DFT results

HSE06 hybrid DFT predicts that an O vacancy (charge +1; the missing O was bonded to 1 Ga and 2 Zn; nearest metals Zn at 1.8 Å, Ga at 1.8 Å, Zn at 2.3 Å, Zn at 2.6 Å and Zn at 3.2 Å) in amorphous InGaZnO4 (a-InGaZnO4) (remark: not checked against measurements; a learned potential made the glass; it may ionize in a larger cell) has an E(q) − [E(q+1) + E(q−1)]/2 (positive means charge state q is never stable) of 0.73 eV.